- NiGe [#129]: SevenNet-l3i5 (machine-learned potential) lowest optical-branch frequency at the BZ center (negative for an imaginary mode) 105.6 cm⁻¹
- In5GaS8 [#82], external pressure of 6 GPa: r2SCAN lowest optical-branch frequency at the BZ center (negative for an imaginary mode) -78.18 cm⁻¹
- Zn3SSeTe [Cm]: SevenNet-0 (machine-learned potential) lowest optical-branch frequency at the BZ center (negative for an imaginary mode) 57.28 cm⁻¹
- SbO2F [Cc]: r2SCAN+D3(BJ) lowest optical-branch frequency at the BZ center (negative for an imaginary mode) 174.4 cm⁻¹
- HfZrTiTe6 [#149]: optB88-vdW lowest optical-branch frequency at the BZ center (negative for an imaginary mode) 64.86 cm⁻¹
- TiCu2Ge [#123]: HSE06 lowest optical-branch frequency at the BZ center (negative for an imaginary mode) 101.5 cm⁻¹
- CdMg3S2Te2 [#6], (001) in-plane biaxial strain of +0.75%: r2SCAN lowest optical-branch frequency at the BZ center (negative for an imaginary mode) 43.95 cm⁻¹, average high-frequency dielectric constant 4.899, long-wavelength refractive index n_∞ averaged over polarisation directions 2.213
- Rb2LiGaF6 [Fm-3m]: PBEsol lowest optical-branch frequency at the BZ center (negative for an imaginary mode) 104.3 cm⁻¹, average high-frequency dielectric constant 2.304, long-wavelength refractive index n_∞ averaged over polarisation directions 1.518, signed birefringence (n_ε − n_ω) 0.000
- ilmenite-type LiTaO3: r2SCAN lowest optical-branch frequency at the BZ center (negative for an imaginary mode) 119.8 cm⁻¹
- Mg2HfZr7Zn2 [#107]: MACE-MPA-0 (machine-learned potential) lowest optical-branch frequency at the BZ center (negative for an imaginary mode) 67.42 cm⁻¹
- FeSi2 [#225], (001) in-plane biaxial strain of +2.4%: r2SCAN lowest optical-branch frequency at the BZ center (negative for an imaginary mode) 284.0 cm⁻¹
- LaAl2LuO6 [P3m1]: MACE-MPA-0 (machine-learned potential) lowest optical-branch frequency at the BZ center (negative for an imaginary mode) 38.83 cm⁻¹
- Pb5S2Se3 [I4/mmm]: r2SCAN lowest optical-branch frequency at the BZ center (negative for an imaginary mode) -40.13 cm⁻¹
- CaPdAgZn [R3m]: PET-MAD-S 1.6 (machine-learned potential) lowest optical-branch frequency at the BZ center (negative for an imaginary mode) 78.01 cm⁻¹
- Ga3AlAs2Sb2 [Pmm2]: r2SCAN lowest optical-branch frequency at the BZ center (negative for an imaginary mode) 54.91 cm⁻¹, average κ_L at 300 K 25.95 W/m·K, mean phonon thermal conductivity κ_ph at 300 K, excluding phonon-isotope scattering 26.41 W/m·K
- Rb2Cu2HfS4 [C222]: r2SCAN lowest optical-branch frequency at the BZ center (negative for an imaginary mode) 52.35 cm⁻¹